First-principles data

alpha-quartz SiO2 in P3221, Mg on Si's site next to N on O's site, charge -1, spin 1, about C1 symmetry, nucleus: O with 2 Si at 1.60 to 1.61 Å, 2.7 Å from the atom with the most spin
functional: HSE06
p-orbital spin population in the atom's PAW sphere: 0.018 electrons

α-Al2O3 in R-3c, vacancy of Al next to interstitial H, charge -1, spin 1/2, about C1 symmetry, nucleus: O with 3 Al at 1.87 to 1.94 Å, with the most spin
functional: HSE06
p-orbital spin population in the atom's PAW sphere: 0.633 electrons

wurtzite aluminium nitride in P63mc, interstitial H atom, charge 0, spin 1/2, about C3v symmetry, nucleus: N with 4 Al at 1.88 to 1.92 Å and 1 H at 2.11 Å, 2.11 Å from the atom with the most spin, mean of 3 alike
functional: HSE06
remark: this charge is never the stable one
p-orbital spin population in the atom's PAW sphere: 0.044 electrons

monoclinic HfO2 in P21/c, Mn on Hf's site, charge +1, spin 2, about C1 symmetry, nucleus: O with 1 Mn at 2.07 Å and 3 Hf at 2.20 to 2.54 Å, 2.07 Å from the atom with the most spin
functional: HSE06
remark: the ground state is unsure
p-orbital spin population in the atom's PAW sphere: 0.058 electrons

β-trisilicon tetranitride, pair made of a substitutional P impurity at the Si site and a substitutional P impurity at the Si site, charge -1, spin 1/2, about C1 symmetry, nucleus: N with 3 Si at 1.72 to 1.74 Å, 3.04 Å from the atom with the most spin
functional: HSE06
remark: this charge is never the stable one
p-orbital spin population in the atom's PAW sphere: 0.019 electrons

monoclinic indium gallium zinc oxide (InGaZnO4) in P2/m, Zn monovacancy, Ga and Zn ordered in rows, charge -1, spin 1/2, about Cs symmetry, nucleus: O with 3 In at 2.20 to 2.21 Å, with the most spin
functional: HSE06
remark: this charge is never the stable one
p-orbital spin population in the atom's PAW sphere: 0.674 electrons

Si2N2O in Cmc21, vacancy of O, charge +1, spin 1/2, about Cs symmetry, nucleus: N with 3 Si at 1.69 to 1.75 Å, 1.69 Å from the atom with the most spin, mean of 2 alike, the lower in isotropic coupling's size of 2 such
functional: HSE06
remark: this charge is never the stable one
p-orbital spin population in the atom's PAW sphere: 0.035 electrons

rutile (titanium(IV) oxide), interstitial H atom, charge 0, spin 1/2, about C1 symmetry, nucleus: O with 3 Ti at 1.88 to 1.98 Å, 1.98 Å from the atom with the most spin
functional: HSE06
p-orbital spin population in the atom's PAW sphere: -0.009 electrons

monoclinic hafnium zirconate (HfZrO4) in Pc, interstitial N atom, polar orthorhombic phase, Hf and Zr in alternate (001) planes, charge -2, spin 1/2, about C1 symmetry, nucleus: N with 1 O at 2.05 Å, 2 Zr at 2.11 to 2.27 Å and 2 Hf at 2.11 to 2.46 Å, part of the defect and with the most spin
functional: HSE06
remark: this charge is never the stable one
p-orbital spin population in the atom's PAW sphere: 0.438 electrons